Computed values

Task: estimate the DFT (PBEsol) result for AgCuCl6 (P312).
Answer: E_form -0.25 eV/atom

Task: estimate the DFT (LDA) result for TiPtAl2 (P4/mmm).
Answer: E_form -0.81 eV/atom

Task: estimate the DFT (r2SCAN) result for BaAu2InSn (I-4m2).
Answer: E_form -0.63 eV/atom

Task: estimate the hybrid DFT (HSE06) result for Mg3W2N6 (I4/mmm).
Answer: E_form -0.39 eV/atom

Task: estimate the DFT (r2SCAN) result for TaPO5 (P4/nmm).
Answer: E_form -2.79 eV/atom

Task: estimate the DFT (r2SCAN) result for Zn3STe2 (P-3m1).
Answer: E_form -0.32 eV/atom

Q: What does DFT (LDA) give for PbSn4SeTe4 (I4mm)?
A: The E_form is -0.28 eV/atom.

Task: estimate the DFT (PBEsol) result for BaSrZn4In2Ga2 (Amm2).
Answer: E_form -0.32 eV/atom